Zr4TiZn5 [P4/mmm], (110) surface, 9.2 Å film by PET-OMAD-S (machine-learned potential) -> surface energy per unit area 1.8 J/m^2
cubic Mn2FeGa, (110) surface plane, 8.0 Å thick by DFT-r2SCAN (remark: doubtful: it includes the strain energy of another functional's geometry) -> surface energy per unit area 1.8 J/m^2
Co2Pt [C2/m], (100) surface plane, 3.9 Å thick by PET-OMat-S (machine-learned potential) -> surface energy per unit area 2.2 J/m^2
Bi3SbTe6 [P21/m], (010) surface plane, 6.5 Å thick by DFT (LDA) (remark: doubtful: it includes the strain energy of another functional's geometry) -> surface energy per unit area 0.5 J/m^2
V2NiCu [P4/mmm], (110) surface plane, 7.0 Å thick by MACE-MPA-0 (machine-learned potential) -> surface energy per unit area 2.1 J/m^2
CoNiCu3 [I4mm], (110) surface, 3.5 Å film by EAM (force field) -> surface energy per unit area 1.8 J/m^2
AuCoO2 [R-3m], (11-20) surface, 7.2 Å film by DFT-HSE06 (remark: doubtful: it includes the strain energy of another functional's geometry) -> surface energy per unit area 1.1 J/m^2
GaAl2AsSb2 [Cm], (010) surface plane, 4.2 Å thick by PET-OMat-S (machine-learned potential) -> surface energy per unit area 0.5 J/m^2
LaMnFeSi2 [I-4m2], (100) surface plane, 4.0 Å thick by HSEsol (remark: doubtful: it includes the strain energy of another functional's geometry) -> surface energy per unit area 1.7 J/m^2
IrCu3 [P63/mmc], (10-10) surface plane, 4.5 Å thick by SevenNet-l3i5 (machine-learned potential) -> surface energy per unit area 1.3 J/m^2
MgYPdAu [F-43m], (110) surface plane, 9.6 Å thick by DFT-PBEsol -> surface energy per unit area 1.1 J/m^2
LaIr2GeSi [I4mm], (100) surface plane, 16.5 Å thick by DFT-PBEsol -> surface energy per unit area 1.8 J/m^2
Sr2YSbO6 [R-3], (11-20) surface plane, 5.9 Å thick by SevenNet-l3i5+D3(BJ) (machine-learned potential) -> surface energy per unit area 1.3 J/m^2
Ta4Mo5 [I4/mmm], (110) surface plane, 13.6 Å thick by DFT-PBEsol -> surface energy per unit area 2.9 J/m^2
BaAgBiS3 [P21/m], (010) surface plane, 8.2 Å thick by optB88-vdW (remark: doubtful: it includes the strain energy of another functional's geometry) -> surface energy per unit area 0.6 J/m^2
Pt3Cu [R-3m], (11-20) surface plane, 4.1 Å thick by DFT-r2SCAN -> surface energy per unit area 2.2 J/m^2
ZnSb2 [P21/c], (001) surface plane, 8.6 Å thick by DFT-PBEsol -> surface energy per unit area 0.4 J/m^2
BaPtPdAl2 [Cmme], (110) surface, 8.9 Å film by DFT-PBEsol -> surface energy per unit area 1.0 J/m^2
Sc3MnC3 [Cmcm], (001) surface plane, 4.7 Å thick by DFT-PBEsol -> surface energy per unit area 1.5 J/m^2
Sc3Rh2Al [P4/mmm], (110) surface plane, 6.8 Å thick by PET-OMAD-S (machine-learned potential) -> surface energy per unit area 1.5 J/m^2
Cs2UBr6 (cesium hexabromouranate(IV)) [Fm-3m], (111) surface plane, 12.7 Å thick by DFT-PBEsol -> surface energy per unit area 0.1 J/m^2
MnFe2Pt [I4/mmm], (100) surface plane, 5.4 Å thick by DFT-HSE06 (remark: not the ground state; doubtful: it includes the strain energy of another functional's geometry) -> surface energy per unit area 1.6 J/m^2
Rb2H2Te [C2/c], (010) surface plane, 5.9 Å thick by DFT-PBEsol -> surface energy per unit area 0.2 J/m^2
Pb3CdS4 [Imm2], (100) surface, 6.1 Å film by DFT-r2SCAN -> surface energy per unit area 0.6 J/m^2
Tl2ZnF4 [I4/mmm], (100) surface plane, 6.2 Å thick by DFT (LDA) -> surface energy per unit area 0.5 J/m^2
RbLiCd3O4 [Cm], (010) surface plane, 3.7 Å thick by GAM (remark: doubtful: it includes the strain energy of another functional's geometry) -> surface energy per unit area 0.4 J/m^2
TlHfSe2Cl [P21/m], (100) surface plane, 8.2 Å thick by DFT-r2SCAN -> surface energy per unit area 0.2 J/m^2
Sr5AgO6 [C2/m], (010) surface plane, 5.3 Å thick by DFT-HSE06 (remark: doubtful: it includes the strain energy of another functional's geometry) -> surface energy per unit area 1.3 J/m^2
BaSO4 [Pnma], (001) surface, 10.7 Å film by SevenNet-0+D3(BJ) (machine-learned potential) -> surface energy per unit area 0.5 J/m^2
W5RuIr4 [P4/mmm], (101) surface plane, 10.9 Å thick by optB88-vdW (remark: doubtful: it includes the strain energy of another functional's geometry) -> surface energy per unit area 3.5 J/m^2
CaIr2Sn2 [P4/nmm], (110) surface plane, 8.7 Å thick by r2SCAN+rVV10 (remark: doubtful: it includes the strain energy of another functional's geometry) -> surface energy per unit area 1.3 J/m^2
HfTi2V2N5 [I4/mmm], (110) surface plane, 4.2 Å thick by r2SCAN+SOC (remark: doubtful: it includes the strain energy of another functional's geometry) -> surface energy per unit area 1.3 J/m^2